Simulation summary

formula & symmetry & functional & result \\
\hline
tetragonal GaPbBi & I4mm, No. 107 & phonons alone in PBEsol, at 300 K, with spin-orbit coupling & phonon-limited resistivity at 300 K, with spin-orbit coupling 49.43 μΩ cm; mean free path of electrons at 300 K, with spin-orbit coupling 2.1 nm \\
orthorhombic ThGe2 & Cmmm, No. 65 & DFT (PBEsol) & phonon-limited resistivity at 300 K 39.6 μΩ cm \\